Calculated properties

compound; space group; system; theory; remark; result
MnFe3Au2C2; Pm; -; PET-OMat-S (machine-learned potential); -; volume per atom 11.7 Å³/atom
O₄Sn₃Zn; Amm2; -; HSE06+D3; -; d_max from Zn to its first coordination shell 2.024 Å
HfPd2P2; P-3m1; -; MS-B86bl; -; calculated E_gap 0.00 eV
O₈SiSn₆; F4̄3m; -; r²SCAN+rVV10; doubtful; orientationally averaged effective hole mass (harmonic average) 1.468 m0
CuSiZn₂; Pmm2; -; r2SCAN; -; volume per atom 13.6 Å³/atom
CGe₄Si; Cm; -; PBEsol; -; bulk modulus K 94 GPa
Ag₂MgSe₄Sn; I4̄2m; -; TASK; -; orientationally averaged effective hole mass (harmonic average) 0.410 m0
Ga₂O₄Sr; Fd3̄m; lattice parameters set to SrSc₂O₄ values; PBEsol; -; calculated smallest valence-to-conduction band gap at the same k-point 1.851 eV
Hg4STe3; Cm; -; PBEsol; -; Debye temperature derived from elastic moduli 136.1 K
GaSScSe₂TeZn; P1; -; HSE06; -; calculated E_gap 2.51 eV
Ag₂InMnO₄; C2/m; -; PBEsol; -; "theoretical density 7.021 g cm⁻³; ⟨d_NN⟩ 2.021 Å; lattice parameter a 5.326 Å; b lattice parameter 3.211 Å; unit-cell parameter c 12.44 Å; conventional-cell β 91.56 deg"
Br₃Ru; C2/m; -; rVV10; -; net magnetization 0.25 Bohr magnetons per atom
Ba₂CaSe₃; P3̄m1; -; r2SCAN; without LO-TO splitting; highest-frequency Γ mode without LO–TO splitting 214 cm-1
Ba₂CdH₆; P3̄m1; -; revTPSS; -; electron effective mass 0.37 m0
FeMn₂Nb₃; P4/mmm; -; MACE-MPA-0 (machine-learned potential); without LO-TO splitting; highest-frequency Γ mode without LO–TO splitting 247 cm-1
F₆Fr₂NaTl; Fm3̄m; -; r²SCAN+D4+SOC; -; electron effective mass 0.66 m0
AgMgSi₂Sr; I4̄m2; -; HSE06; -; enthalpy of formation -0.35 eV per atom
As₄Bi₃O₁₆Sc; P2; -; HSE06; -; "orientationally averaged effective hole mass (harmonic average) 0.839 m0; excess enthalpy over a mechanical mixture of Pbcn BiAsO₄ and Pbcn ScAsO₄ 15.41 meV per atom"
AsGa₄In₂P₃Sb₂; C2; -; r2SCAN; -; average distance between Sb and its 4 nearest neighbours 2.679 Å
ordered GaAs₀.₂Sb₀.₈; Cm; -; r2SCAN; without LO-TO splitting; highest-frequency Γ mode without LO–TO splitting 246 cm-1
Br₆GaRb₂Y; R3̄; lattice parameters set to Rb₂ScGaBr₆ values; revTPSS; -; calculated E_gap 3.01 eV
IrNiTiZn; I4̄m2; -; PBEsol; -; enthalpy of formation -0.57 eV per atom
AgBS₂; I4̄2d; -2% equibiaxial strain in (001); PET-OMat-S+D3(BJ) (machine-learned potential); -; volume per atom 15.5 Å³/atom
O₆Pd₂RaSr; P3m1; -; PBEsol; -; "average ε_∞ 5.621; long-wavelength index of refraction (isotropic average) 2.371"